ZnF₂(110), reaction Zn* + 2 F* + HBr(g) → Zn vacancy + ZnFBr(g) + HF(g) at a top Zn atom (originally bonded to 5 F), 1.65 nm² cell | rev-vdW-DF2//r2SCAN+rVV10 (remark: r2SCAN+rVV10 missed its lab check on which materials etch) | ΔE_overall per atom removed 2.31 eV
Rh (bulk) (space group Fm-3m), etch reaction Rh(s) + 2 Hhfac(g) → Rh(hfac)2(g) + H2(g) | rev-vdW-DF2//r2SCAN+rVV10 (remark: only r2SCAN+rVV10 has a lab check's verdict) | ΔE_overall per atom removed 1.81 eV
FeCl₂(101̄4), reaction Fe* + 2 Cl* + H2(g) → Fe vacancy + FeHCl(g) + HCl(g) at a top Fe atom (originally bonded to 5 Cl), 1.50 nm² cell | HSE06-D3(BJ)//r2SCAN+rVV10 (remark: r2SCAN+rVV10 missed its lab check on which materials etch; includes a rearrangement of the surface; the vacancy's form may be peculiar to r2SCAN+rVV10) | ΔE_overall per atom removed 5.15 eV
Cu(111) with an adatom, reaction Cu* + 2 HCl(g) + 2 N2H4(g) → CuCl2(N2H4)2(g) + H2(g) at the added Cu atom (originally bonded to 3 Cu), 1.37 nm² cell | rev-vdW-DF2//r2SCAN+rVV10 (remark: not checked against measurements) | ΔE_overall per atom removed -1.74 eV
ScF3(100) at its fivefold site, reaction Sc* + 3 F* + Hacac(g) → Sc vacancy + ScF2(acac)(g) + HF(g) at a top Sc atom (originally bonded to 5 F), 1.62 nm² cell | ωB97M-V//r2SCAN+rVV10 (remark: r2SCAN+rVV10 missed its lab check on which materials etch; the vacancy's form may be peculiar to r2SCAN+rVV10) | ΔE_overall per atom removed 4.49 eV
periodic bulk crystal of CoCl₂ (space group R-3m), etch reaction CoCl2(s) + 2 C2H6(g) → Co(C2H5)2(g) + 2 HCl(g) | HSE06-D3(BJ)//r2SCAN+rVV10 (remark: only r2SCAN+rVV10 has a lab check's verdict; another spin state is close in energy) | ΔE_overall per atom removed 6.59 eV
amorphous Al₂O₃ with 7.2 F/nm², reaction Al* + 3 F* + HNMe2(g) → Al vacancy + AlF2(NMe2)(g) + HF(g) at a top Al atom (originally bonded to 2 O and 2 F), 1.11 nm² cell | rev-vdW-DF2//r2SCAN+rVV10 (remark: r2SCAN+rVV10 missed its lab check on which materials etch; one patch of a glass that a learned potential made; the surface is metastable, as it has a lower form) | ΔE_overall per atom removed 3.60 eV
bare bixbyite-type In₂O₃(111), reaction In* + 3 HCl(g) + 2 THF(g) → In vacancy holding 3 H + InCl3(THF)2(g) at a top In atom (originally bonded to 5 O), 1.78 nm² cell | RPBE//r2SCAN+rVV10 (remark: not checked against measurements) | ΔE_overall per atom removed -2.40 eV
ZrF₄(1̄11) in the β phase, reaction Zr* + 4 F* + Hhfac(g) → Zr vacancy + ZrF3(hfac)(g) + HF(g) at a top Zr atom (originally bonded to 6 F), 1.80 nm² cell | HSE06-D3(BJ)//r2SCAN+rVV10 (remark: r2SCAN+rVV10 missed its lab check on which materials etch) | ΔE_overall per atom removed 2.35 eV
fluorine-passivated β-Ga₂O₃(010) with 11.6 fluorine atoms per nm², reaction Ga* + 3 F* + TMEDA(g) → Ga vacancy + GaF3(TMEDA)(g) (TMEDA = tetramethylethylenediamine) at a top Ga atom (originally bonded to 3 F and 2 O), 1.37 nm² cell | r2SCAN+rVV10 (remark: not checked against measurements; the surface is metastable, as it has a lower form) | ΔE_overall per atom removed 2.61 eV
periodic bulk crystal of TiO₂ (space group I41/amd), etch reaction TiO2(s) + 4 Hhfac(g) → Ti(hfac)4(g) + 2 H2O(g) | rev-vdW-DF2//r2SCAN+rVV10 (remark: only r2SCAN+rVV10 has a lab check's verdict) | ΔE_overall per atom removed 0.11 eV
CuCl2(001), reaction Cu* + 2 Cl* + 2 Hhfac(g) → Cu vacancy + Cu(hfac)2(g) + 2 HCl(g) at a top Cu atom (originally bonded to 4 Cl), 1.67 nm² cell | RPBE//r2SCAN+rVV10 (remark: r2SCAN+rVV10 missed its lab check on which materials etch; a lower magnetic state may exist; its electronic state is in doubt) | ΔE_overall per atom removed 1.26 eV